Computed values

crystal, space group, system, theory, nearest-neighbor distance averaged over all atoms [Å], slab thickness between the outermost nuclei [Å], shortest nearest-neighbor distance [Å]
monoclinic Pt₃Cu₄, "C2/m, no. 12", "(100)-oriented surface, 15.6 Å thick", r2SCAN, 2.559, 14.69, 2.522
monoclinic ordered RuGe₀.₅Si₀.₅, "P2₁, no. 4", "(100)-oriented surface, 9.5 Å thick", r2SCAN, 2.434, 8.094, 2.381
hexagonal HfPdIn, "P6̄2m, no. 189", "(101̄0)-oriented surface, 6.6 Å thick", r2SCAN, 2.761, 4.769, 2.700
rhombohedral Pt₃Zn₂, "R3̄m, no. 166", "(0001)-oriented surface, 10.6 Å thick", r2SCAN, 2.578, 8.094, 2.564
monoclinic La₂AgP₂O, "C2/m, no. 12", "(110)-oriented surface, 4.0 Å thick", HSE06, 2.341, 2.692, 2.212
BiAsSe, Pnma, "(110) surface, 8.7 Å film", r2SCAN, 2.618, 8.473, 2.404
alpha-niobium hemicarbide, "Pnma, no. 62", "(010)-oriented surface, 4.6 Å thick", r2SCAN, 2.099, 3.060, 2.053
Ta2NiGe, P21/m, "(001) surface, 13.1 Å film", r2SCAN, 2.451, 11.24, 2.318
hexagonal TaW₃N₄, "P6̄m2, no. 187", "(112̄0)-oriented surface, 7.2 Å thick", r2SCAN, 2.118, 5.698, 2.037
rhombohedral ordered Rb₂Se₀.₅Te₀.₅, "R3̄m, no. 166", "(112̄0)-oriented surface, 8.7 Å thick", HSE06, 3.459, 5.935, 3.392
tetragonal SrMg₂Y, "P4/mmm, no. 123", "(110)-oriented surface, 5.6 Å thick", r2SCAN, 3.214, 2.944, 3.087
Ta6Nb, R-3, "(10-10) surface, 10.6 Å film", r2SCAN, 2.765, 9.736, 2.667
NbCrN, P4/nmm, "(101) surface, 8.3 Å film", r2SCAN, 2.039, 7.523, 1.923
monoclinic Ga₂AlNAs₂, "Cm, no. 8", "(010)-oriented surface, 7.5 Å thick", r2SCAN, 2.064, 6.403, 1.790
Mg3Pd3Ga2, Cmcm, "(001) surface, 13.1 Å film", r2SCAN, 2.571, 11.32, 2.492
Heusler ErPd₂Sn, -, "(110)-oriented surface, 7.1 Å thick", PBEsol, 2.788, 5.081, 2.704
hexagonal Ba₄Rh₂AuZn, "P6̄m2, no. 187", "(112̄0)-oriented surface, 6.8 Å thick", r2SCAN, 2.793, 4.919, 2.403
rhombohedral Cr₈Ru₅, "R3̄m, no. 166", "(101̄1)-oriented surface, 7.9 Å thick", r2SCAN, 2.314, 6.966, 2.111
orthorhombic ordered Mg₀.₂Zn₀.₈O, "Immm, no. 71", "(010)-oriented surface, 4.3 Å thick", HSE06, 2.107, 2.192, 2.073
WVO4, Pmn21, "(100) surface, 5.6 Å film", r2SCAN, 1.809, 4.620, 1.758
monoclinic ordered In₀.₂Ga₀.₈As₀.₂Sb₀.₈, "Cm, no. 8", "(010)-oriented surface, 4.3 Å thick", HSE06, 2.557, 3.088, 2.407
hexagonal ScZrSnC, "P6₃mc, no. 186", "(112̄0)-oriented surface, 6.7 Å thick", r2SCAN, 2.366, 4.932, 2.125
rhombohedral Ni₂AuSn₄, "R3̄m, no. 166", "(101̄1)-oriented surface, 7.2 Å thick", r2SCAN, 2.591, 5.744, 2.530
rhombohedral Sc₂SiSe, "R3̄m, no. 166", "(112̄0)-oriented surface, 11.3 Å thick", r2SCAN, 2.658, 9.894, 2.558
tetragonal BeTl₂GeTe₄, "I4̄2m, no. 121", "(001)-oriented surface, 9.8 Å thick", HSE06, 2.759, 10.22, 2.407
PbAl2ZrO6, P-3m1, "(11-20) surface, 5.2 Å film", HSE06, 1.886, 3.781, 1.696
cubic AgInSn, "F4̄3m, no. 216", "(110)-oriented surface, 4.7 Å thick", r2SCAN, 2.849, 2.427, 2.843
WCo, R-3m, "(10-10) surface, 6.2 Å film", r2SCAN, 2.441, 4.643, 2.382
tetragonal In₄GeS₃, "I4/mmm, no. 139", "(100)-oriented surface, 8.4 Å thick", r2SCAN, 2.754, 6.003, 2.676
Pd7BiTe2, I4/mmm, "(100) surface, 8.7 Å film", r2SCAN, 2.657, 7.779, 2.605
orthorhombic Pd₂PtGe₂, "Cmc2₁, no. 36", "(100)-oriented surface, 3.8 Å thick", r2SCAN, 2.404, 2.129, 2.352
Rb2KAt3, P-3m1, "(11-20) surface, 5.2 Å film", HSE06, 3.558, 2.777, 3.486